DFT results

Crystal; Symmetry; System; Functional; Remark; Result
Ni2B; I4/mcm; dilute P solute; r²SCAN; "it replaces B; with a chemical potential of -0.66 eV for the replaced atom"; impurity solution energy relative to its pure element -0.64 eV
Bi-II; -; single yttrium impurity atom; r2SCAN+rVV10; it replaces Bi; "impurity solution energy relative to its pure element -1.28 eV; volume change ΔV 1.5 Å³ per solute atom"
1T-HfTe2; -; single magnesium impurity atom; r2SCAN+rVV10; "it replaces Hf; with a chemical potential of -2.89 eV for the replaced atom"; impurity solution energy relative to its pure element -1.34 eV
hexagonal NbSi2; -; single arsenic impurity atom; r²SCAN; "it replaces Si; with a chemical potential of -0.3 eV for the replaced atom"; impurity solution energy relative to its pure element 0.03 eV
strontium rhodium germanide (SrRh2Ge2); I4/mmm; single nickel impurity atom; r²SCAN; "it replaces Rh; with a chemical potential of -1.27 eV for the replaced atom"; impurity solution energy relative to its pure element -0.13 eV
rock-salt ScSe; -; single barium impurity atom; r²SCAN; "it replaces Sc; with a chemical potential of -0.27 eV for the replaced atom"; impurity solution energy relative to its pure element 0.17 eV
η2-CuAl; -; single strontium impurity atom; r²SCAN; "it replaces Al; with a chemical potential of -0.26 eV for the replaced atom"; impurity solution energy relative to its pure element 1.57 eV
hafnium aluminum carbide (Hf3Al3C5); P63/mmc; single silver impurity atom; r²SCAN; "it replaces Al; with a chemical potential of -0.42 eV for the replaced atom"; impurity solution energy relative to its pure element 2.73 eV
calcium ruthenium germanide (CaRu2Ge2); I4/mmm; single arsenic impurity atom; r²SCAN; "it replaces Ge; with a chemical potential of -1.0 eV for the replaced atom"; impurity solution energy relative to its pure element -1.59 eV
theta-TaN; -; single copper impurity atom; r²SCAN; "it replaces Ta; with a chemical potential of -1.59 eV for the replaced atom"; impurity solution energy relative to its pure element 2.68 eV
manganese carbide (Mn23C6); Fm-3m; single aluminum impurity atom; r²SCAN; "it replaces Mn; with a chemical potential of -0.07 eV for the replaced atom"; impurity solution energy relative to its pure element -0.74 eV
anti-CdI2-type Ta2C; -; single silver impurity atom; r²SCAN; "it replaces Ta; with a chemical potential of -0.64 eV for the replaced atom"; impurity solution energy relative to its pure element 3.28 eV
cerium palladium silicide (CePd2Si2); I4/mmm; single arsenic impurity atom; r²SCAN; "it replaces Si; with a chemical potential of -1.08 eV for the replaced atom"; impurity solution energy relative to its pure element -1.35 eV
tetragonal Pt2Si; -; single gold impurity atom; r²SCAN; "it replaces Pt; with a chemical potential of -0.92 eV for the replaced atom"; impurity solution energy relative to its pure element 0.60 eV
Ni3Sn4 intermetallic; C2/m; single silver impurity atom; r²SCAN; "it replaces Ni; with a chemical potential of -0.42 eV for the replaced atom"; impurity solution energy relative to its pure element 0.55 eV
palladium silicide (Pd3Si); Pnma; dilute substitutional B impurity at the Si site; r²SCAN; with a chemical potential of -2.33 eV for the replaced atom; impurity solution energy relative to its pure element -0.71 eV
Sc2RuAl3 intermetallic; P63/mmc; single lanthanum impurity atom; r²SCAN; "it replaces Sc; with a chemical potential of -0.72 eV for the replaced atom"; impurity solution energy relative to its pure element 0.27 eV
ZrCuGe2; P4/nmm; dilute B solute on Ge's site; r²SCAN; with a chemical potential of -0.12 eV for the replaced atom; impurity solution energy relative to its pure element 1.35 eV
niobium aluminum carbide (Nb3Al2C); P4132; single cobalt impurity atom; r²SCAN; "it replaces Al; with a chemical potential of -0.69 eV for the replaced atom"; impurity solution energy relative to its pure element 0.06 eV
Sc3Mg2In; P-3m1; dilute W solute; r²SCAN; "it replaces In; with a chemical potential of -1.24 eV for the replaced atom"; impurity solution energy relative to its pure element 0.50 eV
ruthenium zinc antimonide (Ru9Zn7Sb8); Fm-3m; single tin impurity atom; r²SCAN; "it replaces Sb; with a chemical potential of -0.47 eV for the replaced atom"; impurity solution energy relative to its pure element 0.06 eV
γ-Mg17Al12; -; single copper impurity atom; r²SCAN; "it replaces Al; with a chemical potential of 0.0 eV for the replaced atom"; impurity solution energy relative to its pure element -0.25 eV
delta-NbN; -; single cobalt impurity atom; r²SCAN; "it replaces Nb; with a chemical potential of -0.69 eV for the replaced atom"; impurity solution energy relative to its pure element 1.13 eV
CaAuIn2; Cmcm; dilute Si solute; r²SCAN; "it replaces In; with a chemical potential of -0.26 eV for the replaced atom"; impurity solution energy relative to its pure element 0.57 eV
AlTiN2; P4/mmm; dilute Ca solute; r²SCAN; "it replaces Al; with a chemical potential of -2.23 eV for the replaced atom"; impurity solution energy relative to its pure element -2.93 eV
Ca2RhCu3 intermetallic; R-3m; single barium impurity atom; r²SCAN; "it replaces Ca; with a chemical potential of -0.38 eV for the replaced atom"; impurity solution energy relative to its pure element 0.62 eV
FeB-type HfSi; Pnma; dilute Bi solute; r²SCAN; "it replaces Si; with a chemical potential of -0.93 eV for the replaced atom"; impurity solution energy relative to its pure element 2.62 eV
HfMn6Sn6 intermetallic; P6/mmm; single gold impurity atom; r²SCAN; "it replaces Sn; with a chemical potential of 0.0 eV for the replaced atom"; impurity solution energy relative to its pure element -0.01 eV
CaAu3Ga; Pa-3; dilute Ge solute; r²SCAN; "it replaces Ga; with a chemical potential of -0.59 eV for the replaced atom"; impurity solution energy relative to its pure element -0.04 eV
TiGeSi; C2/c; dilute Nb solute; r²SCAN; "it replaces Ti; with a chemical potential of -1.54 eV for the replaced atom"; impurity solution energy relative to its pure element -1.52 eV
Nb6Zn7; R-3m; dilute Hf solute; r²SCAN; "it replaces Nb; with a chemical potential of -0.09 eV for the replaced atom"; impurity solution energy relative to its pure element -0.36 eV
Pt; -; single vanadium impurity atom; r²SCAN; it replaces Pt; "impurity solution energy relative to its pure element -2.55 eV; dissolution energy at saturation 0.09 eV; volume change ΔV -2.6 Å³ per solute atom"